Compound, Symmetry, Theory, Result
DyAgSn, P63mc, r2SCAN, electric field gradient Vzz at Ag 1.42 ×10²¹ V/m²; asymmetry parameter η of the Ag EFG tensor 0.00; electric field gradient Vzz at Sn 5.98 ×10²¹ V/m²; asymmetry parameter η of the Sn EFG tensor 0.00
rhombohedral Ni2S3, #167, r2SCAN, density of states at the Fermi energy 0.33 per eV per atom